First-principles data

1. Ca24Co5AlO36 (P-3): r2SCAN+U theoretical E_gap 0.00 eV
2. Zn2C8O8N12H20ICl3 (P1): HSE06+D3 theoretical E_gap 5.35 eV
3. MoAl (P4/nmm): DFT-r2SCAN theoretical E_gap 0.00 eV
4. BiPS4 (Ibca): r2SCAN+rVV10 theoretical E_gap 1.78 eV
5. InSe2 (C2/m): HSE06 with spin-orbit coupling theoretical E_gap 0.87 eV
6. Ca2YNbO6 (P21/c): DD-r2SCANH with spin-orbit coupling theoretical E_gap 5.99 eV
7. Ag16PdIn15Te24Se8 (P1): r2SCAN+rVV10 theoretical E_gap 0.05 eV
8. LiTa3O8 (P2): DFT-HSE06 theoretical E_gap 4.75 eV
9. Bi5TiNbWO15 (C2): DFT-HSE06 theoretical E_gap 3.11 eV
10. Ag16Cu8AuP7Se32 (P1): DFT-HSE06 theoretical E_gap 0.46 eV
11. rock salt CdS: r2SCAN+rVV10 theoretical E_gap 0.73 eV [experimental value: CdS (phase not stated): band gap 2.4 eV (bulk macrocrystals)]
12. Ag24SeS7F8 (R3): evGW0 theoretical E_gap 1.18 eV